## AlCuSe$_{4}$Si [I$\bar{4}$], negative charge carriers (e⁻)
r2SCAN + SOC results
Seebeck coefficient at 600 K and a carrier concentration of 1e+18 cm⁻³: -650 μV/K
Seebeck coefficient at 600 K and a carrier concentration of 1e+19 cm⁻³: -452 μV/K
Seebeck coefficient at 600 K and a carrier concentration of 1e+20 cm⁻³: -258 μV/K
Seebeck coefficient at 600 K and a carrier concentration of 1e+21 cm⁻³: -107 μV/K

## titanite-type CaGe$_{2}$O$_{5}$ [C2/c], negative charge carriers (e⁻)
r2SCAN + SOC results
Seebeck coefficient at 600 K and a carrier concentration of 1e+18 cm⁻³: -452 μV/K
Seebeck coefficient at 600 K and a carrier concentration of 1e+19 cm⁻³: -258 μV/K
Seebeck coefficient at 600 K and a carrier concentration of 1e+20 cm⁻³: -96 μV/K

## GePtSe$_{3}$ [C2/m], p-type conduction
r2SCAN + SOC results
remark: The undoped crystal's own electrons and holes change the coefficient by 10 μV/K or more up to 10¹⁸ per cm³ at 900 K, and the second set's often at heavier doping and lower temperature too. Those values hang on the gap, and on giving electrons and holes the same relaxation time. r2SCAN usually makes a gap too narrow. HSE06 gives these bands a gap of 1.34 eV
Seebeck coefficient at 600 K and a carrier concentration of 1e+18 cm⁻³: 573 μV/K
Seebeck coefficient at 600 K and a carrier concentration of 1e+19 cm⁻³: 376 μV/K
Seebeck coefficient at 600 K and a carrier concentration of 1e+20 cm⁻³: 187 μV/K
Seebeck coefficient at 600 K and a carrier concentration of 1e+21 cm⁻³: 49 μV/K

## IrSi$_{3}$Tb [I4mm], p-type conduction
r2SCAN + SOC results
remark: The undoped crystal's own electrons and holes change the coefficient by 10 μV/K or more up to 10²¹ per cm³ at 300 K, up to 10²¹ at 600 K and up to 10²¹ at 900 K, and the second set's often at heavier doping and lower temperature too. Those values hang on the overlap, and on giving electrons and holes the same relaxation time. In the DFT code and without spin-orbit coupling, HSE06 gives these bands no gap
Seebeck coefficient at 600 K and a carrier concentration of 1e+18 cm⁻³: 4 μV/K
Seebeck coefficient at 600 K and a carrier concentration of 1e+19 cm⁻³: 4 μV/K
Seebeck coefficient at 600 K and a carrier concentration of 1e+20 cm⁻³: 4 μV/K
Seebeck coefficient at 600 K and a carrier concentration of 1e+21 cm⁻³: 5 μV/K